r²SCAN predicts that AlGe2Mg2P5 (No. 82) has a volume of 22 Å³ per atom.